DFT results

Task: estimate the r²SCAN result for hexagonal Ni3Ge (P6_3/mmc) (spin-orbit: if heavy).
Answer: lowest principal value of ρe-ph at 300 K from r2SCAN with any correction for spin-orbit interaction 7.15 μΩ·cm, ρ_max/ρ_min over directions (r2SCAN, SOC-corrected where applicable) 3.09, phonon contribution to the resistivity at 77 K from Ziman's formula with the r2SCAN functional and any spin-orbit coupling (SOC) correction 1.84 μΩ·cm, temperature coefficient of the phonon-limited resistivity at 300 K (r2SCAN, with any spin-orbit correction) 0.369 % per K, τ_Drude(300 K) 21.3 fs and plasma energy ħω_p (r2SCAN) 4.20 eV

Q: What does Boltzmann equation in the hybrid HSE06 give for zircon-type NbBO4 (temperature: 300)?
A: The average lattice thermal conductivity at 300 K from the Boltzmann transport equation (HSE06) is 40.56 W m-1 K-1, the min. principal κL (300 K, BTE, HSE06) is 36.03 W m-1 K-1, the κph anisotropy ratio (max/min, 300 K, HSE06-BTE) is 1.38, the average fractional linewidth Γ/ω at T = 300 K from the HSE06 phonon BTE is 0.62 % and the κC/(κP + κC) at 300 K (phonon BTE, HSE06) is 1.27 %.

Q: What does r²SCAN give for Nb4C3O2 (P-3m1)?
A: The ρ is 6.85 g/cm3, the energy relative to competing phases is 142 meV per atom, the E_coh is 7.25 eV/atom and the density of states at the Fermi energy is 0.02 per eV per atom.

Q: What does the Boltzmann equation for a metal (on r2SCAN's electron-phonon coupling, with PBEsol's spin-orbit correction) give for tetragonal TaSiAs (P4/nmm) (spin-orbit: if heavy)?
A: The resistivity due to phonon scattering at 300 K, calculated with the r2SCAN functional and any correction for spin-orbit interaction is 61.22 μΩ·cm, the lowest principal value of ρe-ph at 300 K from r2SCAN with any correction for spin-orbit interaction is 58.83 μΩ·cm, the ρ_max/ρ_min over directions (r2SCAN, SOC-corrected where applicable) is 1.13, the electron MFP at 300 K (r²SCAN, incl. SOC correction if any) is 7.3 nm, the τ_Drude(300 K) is 16.1 fs and the 300 K resistivity of 8-nm-wide square nanowires from r2SCAN, corrected for spin-orbit interaction where applicable is 108.9 μΩ·cm.

Q: What does rev-vdW-DF2 give for rhombohedral Sb2Te3 (R-3m)?
A: The ρ is 6.35 g/cm3, the energy relative to competing phases is -30 meV per atom and the density of states at the Fermi energy is 0.00 per eV per atom.
Experimentally, Sb2Te3 (R-3m) has a density of 6.505 g/cm³ (trigonal).

Q: What does r²SCAN give for tetragonal Sr2LaV2O7 (I4/mmm)?
A: The ρ is 5.82 g/cm3, the energy relative to competing phases is 7 meV per atom, the E_coh is 6.22 eV/atom and the density of states at the Fermi energy is 0.27 per eV per atom.

Q: What does r²SCAN give for cubic LiLaMg2 (F-43m)?
A: The volume is 25.8 Å^3/atom.

Q: What does PBEsol, with the gap widened to HSE06's give for wurtzite AlAs (P6_3mc) (carriers: holes)?
A: The electronic part of the relative permittivity after widening the bandgap to that of HSE06 is 8.6 and the static dielectric constant with the band gap corrected to the HSE06 value is 10.6.

Q: What does r²SCAN give for garnet Li3Nd3Te2O12?
A: The volume is 12.4 Å^3/atom.

Q: What does r2SCAN+U+rVV10 give for monoclinic CuTeBrCl4 (C2)?
A: The magnetization M is 0.00 Bohr magnetons per atom.

Task: estimate the r²SCAN result for monoclinic AgIr3O8 (C2/m).
Answer: ρ 10.20 g/cm3, energy relative to competing phases 24 meV per atom, E_coh 4.64 eV/atom and density of states at the Fermi energy 0.43 per eV per atom

Task: estimate the r2SCAN+rVV10 result for CuIn2AsTe2 (I-4m2).
Answer: formation energy -0.34 eV/atom

Q: What does r2SCAN+rVV10 give for orthorhombic PdTe4 (Pmna)?
A: The plasma frequency along the a axis is 3.14 eV, the ħω_p,b is 2.36 eV, the ωp (E ∥ c) is 3.40 eV and the highest Drude plasma frequency along any direction is 3.40 eV.

Q: What does HSEsol give for AgNiCoO4 (Pna21)?
A: The calculated VBM–CBM gap is 2.22 eV.

Q: What does r²SCAN give for CaFe2O4-type SrY2O4?
A: The formation energy is -3.63 eV/atom.

Task: estimate the r²SCAN result for triclinic In3Ge(PF6)3ClF (P1).
Answer: ρ 3.31 g/cm3, energy relative to competing phases 58 meV per atom and E_coh 3.94 eV/atom